According to MACE-MPA-0 (machine-learned potential), Au2CdGeSe2S2 (space group P1, No. 1) has a K0 of 19 GPa.